Computed values

r²SCAN+rVV10 shifted to the HSE06 gap run on BrCs3O in P6_3/mmc finished: static index of refraction (electronic only) = 1.80, high-frequency dielectric constant ε_∞ = 3.25, n(589 nm) = 1.86, long-wavelength birefringence = 0.016, double refraction for 589 nm light = 0.024, Abbe number = 20
r²SCAN+U shifted to the HSE06 gap run on F6Sn2V in P-3m1 finished: static index of refraction (electronic only) = 1.80, high-frequency dielectric constant ε_∞ = 3.23, n(589 nm) = 1.88, long-wavelength birefringence = 0.132, double refraction for 589 nm light = 0.186, energy at which direct absorption first reaches 1 per micrometre = 2.31 eV
r²SCAN shifted to the HSE06 gap run on Na2CeMnS4 in Imma finished: static index of refraction (electronic only) = 2.51, high-frequency dielectric constant ε_∞ = 6.31, n(589 nm) = 2.49, long-wavelength birefringence = 0.175, double refraction for 589 nm light = 0.367, energy at which direct absorption first reaches 1 per micrometre = 1.49 eV
r²SCAN shifted to the HSE06 gap run on O9P3Rh in P-1 finished: static index of refraction (electronic only) = 1.66, high-frequency dielectric constant ε_∞ = 2.76, n(589 nm) = 1.68, long-wavelength birefringence = 0.077, double refraction for 589 nm light = 0.088, Abbe number = 39
r²SCAN+rVV10 shifted to the HSE06 gap run on C14H17N3S in P-1 finished: static index of refraction (electronic only) = 2.02, high-frequency dielectric constant ε_∞ = 4.07, n(589 nm) = 2.50, long-wavelength birefringence = 0.897, double refraction for 589 nm light = 1.875, energy at which direct absorption first reaches 1 per micrometre = 2.43 eV
r²SCAN+U+rVV10 shifted to the HSE06 gap run on Br2Ti in P-3m1 finished: static index of refraction (electronic only) = 1.98, high-frequency dielectric constant ε_∞ = 3.93, n(589 nm) = 2.06, long-wavelength birefringence = 0.114, double refraction for 589 nm light = 0.180, Abbe number = 11
r²SCAN+U+rVV10 shifted to the HSE06 gap run on ordered Rb0.5Na0.5NiCl4 in R-3 finished: static index of refraction (electronic only) = 1.90, high-frequency dielectric constant ε_∞ = 3.61, n(589 nm) = 2.10, long-wavelength birefringence = 0.012, double refraction for 589 nm light = 0.017, energy at which direct absorption first reaches 1 per micrometre = 2.64 eV
r²SCAN+U shifted to the HSE06 gap run on Al2CaF4H2MnNa2O10P2 in P-1 finished: static index of refraction (electronic only) = 1.57, high-frequency dielectric constant ε_∞ = 2.46, n(589 nm) = 1.58, long-wavelength birefringence = 0.010, double refraction for 589 nm light = 0.009, Abbe number = 84
r²SCAN+U shifted to the HSE06 gap run on F5KW in C2/c finished: static index of refraction (electronic only) = 1.46, high-frequency dielectric constant ε_∞ = 2.13, n(589 nm) = 1.48, long-wavelength birefringence = 0.047, double refraction for 589 nm light = 0.047, energy at which direct absorption first reaches 1 per micrometre = 4.23 eV
r²SCAN shifted to the HSE06 gap run on Sr3WO6 in Cc finished: static index of refraction (electronic only) = 2.00, high-frequency dielectric constant ε_∞ = 3.98, n(589 nm) = 2.04, long-wavelength birefringence = 0.018, double refraction for 589 nm light = 0.020, Abbe number = 29
r²SCAN shifted to the HSE06 gap run on AlCrMgS4 in Imma finished: static index of refraction (electronic only) = 2.49, high-frequency dielectric constant ε_∞ = 6.19, n(589 nm) = 2.69, long-wavelength birefringence = 0.036, double refraction for 589 nm light = 0.020, energy at which direct absorption first reaches 1 per micrometre = 2.60 eV
r²SCAN+rVV10 shifted to the HSE06 gap run on CsP2S4ScSe3 in C2 finished: static index of refraction (electronic only) = 2.29, high-frequency dielectric constant ε_∞ = 5.23, n(589 nm) = 2.43, long-wavelength birefringence = 0.146, double refraction for 589 nm light = 0.208, energy at which direct absorption first reaches 1 per micrometre = 2.95 eV
r²SCAN shifted to the HSE06 gap run on Ba2O7Sn2Sr in I4/mmm finished: static index of refraction (electronic only) = 1.93, high-frequency dielectric constant ε_∞ = 3.73, n(589 nm) = 1.97, long-wavelength birefringence = 0.021, double refraction for 589 nm light = 0.023, Abbe number = 36
r²SCAN+U+rVV10 shifted to the HSE06 gap run on Fe(BF4)3 in P63/m finished: static index of refraction (electronic only) = 1.45, high-frequency dielectric constant ε_∞ = 2.10, n(589 nm) = 1.47, long-wavelength birefringence = 0.024, double refraction for 589 nm light = 0.027, Abbe number = 33
r²SCAN+rVV10 shifted to the HSE06 gap run on Cd4TeSe3 in Pmm2 finished: static index of refraction (electronic only) = 2.56, high-frequency dielectric constant ε_∞ = 6.54, n(589 nm) = 2.75, long-wavelength birefringence = 0.001, double refraction for 589 nm light = 0.037, energy at which direct absorption first reaches 1 per micrometre = 1.44 eV
r²SCAN shifted to the HSE06 gap run on F2FrI in R-3m finished: static index of refraction (electronic only) = 1.59, high-frequency dielectric constant ε_∞ = 2.52, n(589 nm) = 1.61, long-wavelength birefringence = 0.197, double refraction for 589 nm light = 0.213, Abbe number = 38
r²SCAN shifted to the HSE06 gap run on CoH6K2Rb in Fm-3m finished: static index of refraction (electronic only) = 1.71, high-frequency dielectric constant ε_∞ = 2.93, n(589 nm) = 1.74, Abbe number = 33, energy at which direct absorption first reaches 1 per micrometre = 5.29 eV, calculated energy difference ΔE (absorption onset minus band gap) = 0.71 eV
r²SCAN shifted to the HSE06 gap run on TlNpO4 in C2/c finished: static index of refraction (electronic only) = 2.22, high-frequency dielectric constant ε_∞ = 4.91, n(589 nm) = 2.32, long-wavelength birefringence = 0.216, double refraction for 589 nm light = 0.234, Abbe number = 14
r²SCAN shifted to the HSE06 gap run on BeF6LuTl in P2_1/m finished: static index of refraction (electronic only) = 1.65, high-frequency dielectric constant ε_∞ = 2.71, n(589 nm) = 1.66, long-wavelength birefringence = 0.017, double refraction for 589 nm light = 0.018, Abbe number = 51
r²SCAN shifted to the HSE06 gap run on Cu2Se2TeZr in C2/m finished: static index of refraction (electronic only) = 3.35, high-frequency dielectric constant ε_∞ = 11.2, n(589 nm) = 3.52, long-wavelength birefringence = 0.536, double refraction for 589 nm light = 0.626, energy at which direct absorption first reaches 1 per micrometre = 0.89 eV
r²SCAN+rVV10 shifted to the HSE06 gap run on C4H4N4O2Zn in P2_1/c finished: static index of refraction (electronic only) = 1.68, high-frequency dielectric constant ε_∞ = 2.84, n(589 nm) = 1.70, long-wavelength birefringence = 0.124, double refraction for 589 nm light = 0.130, Abbe number = 53
r²SCAN shifted to the HSE06 gap run on Cl2Li5S4Sb in Amm2 finished: static index of refraction (electronic only) = 2.04, high-frequency dielectric constant ε_∞ = 4.15, n(589 nm) = 2.12, long-wavelength birefringence = 0.043, double refraction for 589 nm light = 0.057, Abbe number = 16
r²SCAN+rVV10 shifted to the HSE06 gap run on Br6K2NaRb3 in C2/m finished: static index of refraction (electronic only) = 1.62, high-frequency dielectric constant ε_∞ = 2.63, n(589 nm) = 1.64, long-wavelength birefringence = 0.002, double refraction for 589 nm light = 0.002, Abbe number = 38
r²SCAN+U shifted to the HSE06 gap run on F6FeSn in C2/m finished: static index of refraction (electronic only) = 1.44, high-frequency dielectric constant ε_∞ = 2.08, n(589 nm) = 1.45, long-wavelength birefringence = 0.006, double refraction for 589 nm light = 0.007, energy at which direct absorption first reaches 1 per micrometre = 5.28 eV
r²SCAN+U+rVV10 shifted to the HSE06 gap run on Br5CaCsMn in C2/c finished: static index of refraction (electronic only) = 1.72, high-frequency dielectric constant ε_∞ = 2.96, n(589 nm) = 1.75, long-wavelength birefringence = 0.024, double refraction for 589 nm light = 0.027, Abbe number = 33
r²SCAN shifted to the HSE06 gap run on CaAu2O4 in I41/a finished: static index of refraction (electronic only) = 2.38, high-frequency dielectric constant ε_∞ = 5.68, n(589 nm) = 2.49, long-wavelength birefringence = 0.183, double refraction for 589 nm light = 0.208, Abbe number = 18
r²SCAN+U+rVV10 shifted to the HSE06 gap run on Br5K2MnNa in Cmc2_1 finished: static index of refraction (electronic only) = 1.74, high-frequency dielectric constant ε_∞ = 3.04, n(589 nm) = 1.78, long-wavelength birefringence = 0.020, double refraction for 589 nm light = 0.023, Abbe number = 33
r²SCAN+rVV10 shifted to the HSE06 gap run on K9Fe2S7 in P213 finished: static index of refraction (electronic only) = 1.87, high-frequency dielectric constant ε_∞ = 3.50, n(589 nm) = 1.94, Abbe number = 15, energy at which direct absorption first reaches 1 per micrometre = 3.07 eV, calculated energy difference ΔE (absorption onset minus band gap) = 0.15 eV
r²SCAN+U+rVV10 shifted to the HSE06 gap run on Br8Fe2Sb in C2/m finished: static index of refraction (electronic only) = 2.95, high-frequency dielectric constant ε_∞ = 8.70, n(589 nm) = 2.10, long-wavelength birefringence = 1.741, double refraction for 589 nm light = 0.518, energy at which direct absorption first reaches 1 per micrometre = 0.55 eV
r²SCAN+rVV10 shifted to the HSE06 gap run on Br6LuNa3 in P-31c finished: static index of refraction (electronic only) = 1.76, high-frequency dielectric constant ε_∞ = 3.08, n(589 nm) = 1.79, long-wavelength birefringence = 0.011, double refraction for 589 nm light = 0.012, Abbe number = 32
r²SCAN+rVV10 shifted to the HSE06 gap run on robinsonite (Pb4S13Sb6) finished: static index of refraction (electronic only) = 3.49, high-frequency dielectric constant ε_∞ = 12.2, n(589 nm) = 4.44, long-wavelength birefringence = 0.553, double refraction for 589 nm light = 1.473, energy at which direct absorption first reaches 1 per micrometre = 1.63 eV
r²SCAN shifted to the HSE06 gap with spin–orbit coupling run on AcAtO in P4/nmm finished: static index of refraction (electronic only) = 2.23, high-frequency dielectric constant ε_∞ = 4.96, n(589 nm) = 2.33, long-wavelength birefringence = 0.083, double refraction for 589 nm light = 0.105, Abbe number = 16